Formula & Symmetry & Functional & Remark & Result \\
\hline
La$_{2}$Sc$_{2}$CSb$_{2}$ & I4/mmm, #139 & r²SCAN & - & Sc quadrupolar coupling magnitude 54.7 MHz; highest-frequency Sc NQR line 11.7 MHz; principal EFG component V$_{zz}$ at the C site 0.68 ×10²¹ V/m²; (V$_{xx}$ − V$_{yy}$)/V$_{zz}$ at the C site 0.00; principal EFG component V$_{zz}$ at the Sb site 2.90 ×10²¹ V/m²; (V$_{xx}$ − V$_{yy}$)/V$_{zz}$ at the Sb site 0.00 \\
orthorhombic-I ZrO2 & Pbca & r²SCAN & - & hole effective mass along the c axis 1.8 m0; hole effective mass along a 2.8 m0; effective hole mass parallel to b 9.7 m0 \\
Na2TiSi4O11·2H2O & P4212 & r²SCAN & - & energy above the hull (EAH) 11 meV atom⁻¹; E$_{coh}$ per atom 5.46 eV per atom; calculated density 2.41 g/cm3 \\
CaAg$_{3}$In$_{3}$ & Pmmn, #59 & r²SCAN & - & volume 23.1 Å³ per atom \\
Sr$_{2}$Au$_{2}$Al$_{3}$ & C2/m, #12 & r²SCAN & - & total DOS at the Fermi energy calculated with SOC 0.48 per eV per atom \\
SrNpZrO$_{6}$ & P$\bar{3}$1c, #163 & r²SCAN & - & saturation magnetisation μ_0M_s 0.082 T \\
V$_{2}$SeS$_{3}$ & Pm, #6 & r2SCAN+rVV10 & - & calculated band-gap energy 0.00 eV \\
Mn$_{3}$Te$_{2}$Se$_{2}$ & C2/m, #12 & r²SCAN & - & total DOS at the Fermi energy calculated with SOC 0.40 per eV per atom \\
Mn$_{2}$Co$_{2}$IrPtGa$_{2}$ & P$\bar{4}$m2, #115 & r²SCAN & - & bulk elastic modulus 188 GPa \\
CeTe$_{2}$Br$_{2}$ & C2/m, #12 & r2SCAN+rVV10 & - & electron band mass 1.40 m0 \\
Ba$_{6}$RhAu$_{2}$O & P2$_{1}$/c, #14 & r²SCAN & - & N(E$_{F}$) 0.64 per eV per atom \\
Mo2AlGe3 & P1 & r²SCAN & - & Mo 4d electron count per atom (filled states) 5.6; molybdenum 4d band centre (filled states only, Fermi level at zero) -2.49 eV; Al 3p electron count per atom (filled states) 2.0; aluminum 3p band centre (filled states only, Fermi level at zero) -4.47 eV; Ge 4s electron count per atom (filled states) 1.3; germanium 4s band centre (filled states only, Fermi level at zero) -9.07 eV \\
FrY$_{2}$F$_{7}$ & Cmmm, #65 & r²SCAN & - & VB1–VB2 splitting 0.10 eV \\
Cr$_{2}$PaIO$_{8}$ & Cmmm, #65 & r²SCAN & - & volume 12.2 Å³ per atom \\
LiTlReCl$_{6}$ & P$\bar{3}$1c, #163 & r2SCAN+rVV10 shifted to the HSE06 gap & - & refractive index n (λ → ∞) 1.94; high-frequency dielectric constant 3.75; n at 589 nm 2.02; Δn (long-wavelength limit) 0.041; double refraction for 589 nm light 0.054; Abbe number 13 \\
PaOSBr & R3m, #160 & r2SCAN+rVV10 & - & electron band mass 8.40 m0 \\
Pd$_{5}$IrSe$_{12}$ & C2/m, #12 & r2SCAN+rVV10 & - & volume 20.9 Å³ per atom \\
LaIr$_{6}$Ge$_{4}$ & P$\bar{6}$m2, #187 & r²SCAN & - & unscreened free-carrier plasma energy ħω_p 2.62 eV; smallest principal value of unscreened ħω_p 2.34 eV; lowest-energy plasmon 21.92 eV; solar energy absorption of an opaque layer 49 %; T$_{lum}$ (film thickness 10 nm) 21 %; energy width ΔE of the hyperbolic window 0.00 eV \\
CoIrZn & I4mm & r²SCAN & - & formation enthalpy -0.06 eV per atom \\
TiNi$_{7}$ & P$\bar{6}$m2, #187 & r²SCAN & - & formation enthalpy -0.15 eV per atom \\
MnCoB$_{3}$ & Cmcm, #63 & r2SCAN + spin-orbit coupling & - & magnetocrystalline anisotropy coefficient 0.29 MJ/m³; magnetocrystalline anisotropy energy 0.070 meV per magnetic atom \\
YAgInSn & Pmmm, #47 & r²SCAN & - & energy width ΔE of the hyperbolic window 0.00 eV; interband ε$_{2}$ averaged over 800–2500 nm 31 \\
SrHPO$_{3}$·H$_{2}$O & P2$_{1}$/c, #14 & r2SCAN+rVV10 & - & mean Bader atomic volume of strontium 16.9 Å^3; mean Bader atomic volume of hydrogen 4.5 Å^3; mean Bader atomic volume of phosphorus 3.6 Å^3; mean Bader atomic volume of oxygen 16.7 Å^3 \\
NbFeB$_{3}$ & Cmcm, #63 & r²SCAN & metallic, and in good metals electrons carry most of the heat & B/G ratio 1.23; longitudinal wave speed c$_{L}$ 8.82 km/s; transverse sound velocity 5.51 km/s; Debye-averaged speed of sound 6.07 km/s; Θ$_{D}$ 874 K; minimum lattice contribution to the thermal conductivity 2.6 W m-1 K-1 \\
CuInCr$_{4}$S$_{8}$ & R3m, #160 & r²SCAN & - & mean Bader charge on copper atoms 0.62 e; mean Bader charge on indium atoms 1.42 e; mean Bader charge on chromium atoms 1.38 e; mean Bader charge on sulfur atoms -0.95 e \\
LaInTe$_{2}$ & R3m, #160 & r2SCAN+rVV10 & - & m$_{h}$ (∥ ab) 0.28 m0; hole effective mass along the c axis 0.24 m0 \\
Rb$_{3}$NaU$_{3}$Se$_{8}$ & C2/m, #12 & r2SCAN+rVV10 & - & occupied Se 4p band centre relative to the VBM -2.43 eV \\
CsIn2Sn2Br7 & Imm2 & r2SCAN+rVV10 & - & principal EFG component V$_{zz}$ at the Cs site -4.29 ×10²¹ V/m²; (V$_{xx}$ − V$_{yy}$)/V$_{zz}$ at the Cs site 0.49; Cs quadrupolar coupling magnitude 0.356 MHz; highest-frequency Cs NQR line 0.074 MHz; principal EFG component V$_{zz}$ at the In site -4.41 ×10²¹ V/m²; (V$_{xx}$ − V$_{yy}$)/V$_{zz}$ at the In site 0.68 \\
Ag2 Eu1 F2 Sr1 Te2 & P4mm & r²SCAN & - & conduction-band effective mass parallel to the ab plane 0.24 m0; electron m* (∥ c) 0.33 m0 \\
Ni$_{12}$Pd$_{2}$Ge$_{7}$ & P$\bar{6}$, #174 & r²SCAN & - & free-carrier plasma frequency 3.69 eV; root-mean-square Fermi velocity 4.42 ×10⁵ m/s; λ × ρ$_{0}$ 16.5 ×10⁻¹⁶ Ω m²; ω$_{p}$,min 3.37 eV; ħω_p (max) 4.26 eV; ρ × λ (best axis) 11.6 ×10⁻¹⁶ Ω m² \\
InSnMoO$_{6}$ & P4$_{2}$nm, #102 & r2SCAN+U & - & conduction-band effective mass parallel to the ab plane 1.6 m0; electron m* (∥ c) 26 m0 \\
Sr$_{2}$Pd$_{3}$In$_{2}$ & C2/m, #12 & r²SCAN & - & Pd 4d electron count per atom (filled states) 9.5; palladium 4d band centre (filled states only, Fermi level at zero) -2.82 eV; In 5s electron count per atom (filled states) 1.4; indium 5s band centre (filled states only, Fermi level at zero) -5.35 eV; In 5p electron count per atom (filled states) 2.2; indium 5p band centre (filled states only, Fermi level at zero) -2.30 eV \\